Computed values

Calculations on a Zn atom (bonded to 4 O; 2.41 Å from the defect) at interstitial H (charge -1; as H on metal; nearest metals In at 2.0 Å, In at 2.0 Å, Zn at 2.4 Å, Zn at 2.9 Å and In at 3.1 Å) in amorphous InGaZnO4 of low density (5.53 g/cm³) with r2SCAN (remark: not checked against measurements; a learned potential made the glass; usually not the lowest form at this charge; without the cell's charged background, about 0.2 eV higher per unit of positive charge; with the core hole its sign may differ) yield an initial-state Zn 1s binding-energy shift (relative to its element's mean in the defect-free film) of 0.07 eV and an initial-state Zn 1s binding-energy shift (relative to the same atom without the defect) of -0.11 eV.

With HSE06 ΔSCF on r2SCAN+rVV10 geometries, we obtain for a Cl atom (bonded to 2 Hf of the surface) of reacted Si2Cl6 (split into Cl4Si2 (on Hf and O) and 2 × Cl (on Hf)) on HfO2(-111) (monoclinic, clean surface) (surface coverage 0.76 nm⁻²) (remark: not checked against measurements; other products may be lower) a core-level Cl 2p3/2 binding-energy shift (relative to Cl bonded to Si in gaseous Si2Cl6) of -3.00 eV.